Compound  Space group  Case  Functional  Calculated band gap [eV]
intermetallic YAgPb  P-62m  (10-10) surface, 6.5 Å film  DFT (LDA)  0.00